According to GGA-PBEsol, Co₂Pt₂Ni₃ (space group #12) (remark: without LO-TO splitting) has an ω_max(Γ) of 258 cm^-1.

At the MACE-MPA-0 (machine-learned potential) level, Mn₂Zn₂N (space group #123) (remark: without LO-TO splitting) shows an ω_max(Γ) of 519 cm^-1.

At the GGA-PBEsol level, Sb2GaP3 (space group Immm) (remark: without LO-TO splitting) shows an ω_max(Γ) of 252 cm^-1.

According to PET-OMAD-S (machine-learned potential), HgPbTe2 (space group P63mc) (remark: without LO-TO splitting) has an ω_max(Γ) of 137 cm^-1.

According to MACE-MPA-0 (machine-learned potential), ordered Ba₀.₅Sr₀.₅LiP (space group #164) (remark: without LO-TO splitting) has an ω_max(Γ) of 324 cm^-1.

At the PET-MAD-S 1.6 (machine-learned potential) level, TlSeS (space group P21/c) (remark: without LO-TO splitting) shows an ω_max(Γ) of 319 cm^-1.

At the AM05 level, Cd6S2SeTe3 (space group Cm) (remark: without LO-TO splitting) shows an ω_max(Γ) of 266 cm^-1.

At the GGA-PBEsol level, anti-CdCl2-type Cs₂O (+1.5% biaxial strain parallel to (0001)) (remark: without LO-TO splitting) shows an ω_max(Γ) of 277 cm^-1.

According to MACE-MPA-0 (machine-learned potential), CuZnSi2O6 (space group P3m1) (remark: without LO-TO splitting) has an ω_max(Γ) of 894 cm^-1.

According to GGA-PBEsol, In₂O₂Te (space group #139) (remark: without LO-TO splitting) has an ω_max(Γ) of 537 cm^-1.

According to GGA-PBEsol, HfPd2In (space group P4/mmm) (+1.5% uniaxial strain along [100], other dimensions held) (remark: without LO-TO splitting) has an ω_max(Γ) of 162 cm^-1.

According to GGA-PBEsol, Cd₂CoC₁₀N₄O₈H₁₄Cl₄ (space group #2) (remark: doubtful; without LO-TO splitting) has an ω_max(Γ) of 3361 cm^-1.